Simulation summary

PBE0-D3(BJ) on r2SCAN+rVV10 geometries predicts that the reaction Si-C + HCl → Si-Cl + H-C of one molecule with one Si-C bond in H-containing amorphous SiOCN (11 at.% H, simulated as Si40O40N18C10H14) (reacting bond Si–C, d = 2.03 Å, one site picked for a low TS, attacked Si: 1 O, 1 N, 2 C neighbours, leaving C: 4 Si neighbours at 99°, 115°, 116° to the bond) (remark: not checked against measurements; the glass is a bond-switching model) has a pre-reactive complex energy relative to the separated reactants (free molecule and empty glass) of -0.57 eV.

G0W0@ωB97X-D3(BJ)//ωB97X-D3(BJ) predicts that gaseous MoSCl4 (name: tetrachlorosulfidomolybdenum) (remark: not checked against measurements) has a vertical ionization energy from occupied level 7 (counted from the HOMO, degenerate levels as one) of 13.9 eV, a vertical ionization energy from occupied level 8 (counted from the HOMO, degenerate levels as one) of 14.0 eV, a vertical ionization energy from occupied level 9 (counted from the HOMO, degenerate levels as one) of 14.4 eV, a vertical ionization energy from occupied level 10 (counted from the HOMO, degenerate levels as one) of 14.5 eV, a vertical ionization energy from occupied level 11 (counted from the HOMO, degenerate levels as one) of 22.3 eV and a vertical ionization energy from occupied level 12 (counted from the HOMO, degenerate levels as one) of 24.8 eV.